First-principles data

La4Y11S22 (C2/m) | r²SCAN | mean Bader charge (La) 1.90 e | mean Bader charge (Y) 2.03 e | mean Bader charge (S) -1.36 e